ordered Mg0.4Zn0.6O (No. 44) by rigid-ion Morse (force field) → atomic volume 12 Å3/atom
ordered Sb0.5P1.5Al (No. 156) by PBEsol (remark: doubtful: the cell is unstable against strain in DFT) → C11 30.03 GPa, C12 115.7 GPa, C13 30.28 GPa, C33 95.71 GPa, C44 -305.6 GPa